DFT results

crystal; space group; method; electron effective mass [mₑ]
wolframite-type MgWO4; P2/c; HSE06; 2.21
Be₃HgTe₄; P4̄3m; SCAN; 0.14